DFT results

1. bare TiN(100), reaction C4H7O* + H2O → butanal + OH* at a full inhibitor layer of butanal (bound by butanal → C4H7O* + ½ H2; 5.6 per nm²), 1.78 nm² cell, gas at 10 Pa: transition-state theory on r2SCAN+rVV10 (remark: this method missed its lab check on layers' densities and losses) lg of the reactive collision probability at the surface at 250 °C -0.1